| Compound | Symmetry | Method | Remark | E_form [eV/atom] |
|---|---|---|---|---|
| SnC | R3m | DFT (LDA) | doubtful: it includes the strain energy of another functional's geometry | 0.78 |
| Hf3Ta2WN6 | P3m1 | RPA@r²SCAN | doubtful: it includes the strain energy of another functional's geometry | -1.21 |
| CoPdFe | Imm2 | MACE-MPA-0 (machine-learned potential) | - | 0.03 |
| TiSiC2 | Pmc21 | MS1 | doubtful: it includes the strain energy of another functional's geometry | -0.12 |
| W2HfS2Se2Te2 | P3m1 | r²SCAN+D3(BJ) | - | -0.64 |
| potassium ferrate(V) | I4/mmm | LAK | doubtful: it includes the strain energy of another functional's geometry | -1.49 |
| ZrIrAs | P4/nmm | DFT-PBEsol | - | -0.50 |
| Na2MgSnSSe3 | Cm | DFT-PBEsol | - | -0.85 |